Computed values

According to r²SCAN+rVV10, a shorted capacitor of wurtzite Al0.86B0.14N (0001) between Mo-ended MoN(0001) electrodes (8 cation planes thick, ordered alloy with zigzag chains of the rarer cation, NiAs-type MoN strained to fit the film, single domain) (remark: not checked against measurements) has a mean out-of-plane polar cation–anion off-centring in the bulk material of 0.56 Å.